DFT results

r2SCAN meta-GGA predicts that the rubidium cadmium indium oxide RbCd3InO5 [P2/m] has a ρ_calc of 7.28 g cm⁻³, an energy above the convex hull of competing phases of 21 meV per atom and an atomisation energy per atom of 3.48 eV/atom.

DFT (PBE) predicts that K3Mn2Si2O8 [C2] has a largest atomic magnetic moment of 3.42 μ_B, a saturation magnetization of 0.00 T, an unsigned degree of spin polarisation at E_F of 0.0 % and a magnetic energy difference ΔE = E_other − E_FM (lowest-energy other order) of 0.0 meV per magnetic atom.

r2SCAN+U predicts that the cesium cobalt iron oxide Cs2CoFeO6 [P21/m] has a ΔE_f of -1.11 eV/atom.

r2SCAN+rVV10 gives LaHBr2 [P63/mmc] a calculated monolayer E_g,dir − E_g of 0.09 eV, an isolated-layer ionization energy IE (work function if metallic) of 7.50 eV, a vacuum level difference across the freestanding monolayer of 0.00 eV, a calculated ΔE_g (free-standing 1L − bulk) of 0.17 eV and a total magnetic moment per area of an isolated single layer of 0 μB per nm².